| compound | symmetry | case | functional | remark | isotropic ¹⁷O hyperfine coupling a [MHz] | axial ¹⁷O hyperfine coupling b (A∥ = a + 2b) [MHz] | quadrupole coupling eQVzz/h of ¹⁷O [MHz] | net spin on the atom (in its Voronoi cell) [electrons] |
|---|---|---|---|---|---|---|---|---|
| monoclinic HfO₂ | - | pair made of an Al-for-Hf substitution and an Y-for-Hf substitution (AlHf–YHf), charge -1, spin 1/2, about C1 symmetry, nucleus: O with 1 Al at 1.88 Å, 1 Hf at 2.14 Å and 1 Y at 2.53 Å, with the most spin | PBEsol on HSE06 geometries | this charge is never the stable one | -37.3 | -71.5 | -7.33 | 0.469 |
| α-Al2O3 | R-3c | Cl on O's site next to Ge on Al's site, charge -1, spin 1/2, about C1 symmetry, nucleus: O with 3 Al at 1.78 to 1.88 Å, 2.84 Å from the atom with the most spin | DD-PBE0 on HSE06 geometries | - | -23.2 | -3.91 | 3.52 | 0.040 |